DFT results

| Compound | Symmetry | Case | Method | Remark | Density of states within about 0.4 eV of the Fermi level [states/eV per atom] |
|---|---|---|---|---|---|
| tetragonal CaSc₂In₉ | P4/mmm | neutral indium vacancy defect (site 2 of 4), 24 atoms per supercell | r2SCAN | doubtful | 0.470 |
| cubic MgGa₁₂ | Im3̄ | - | HSE06 | - | 0.346 |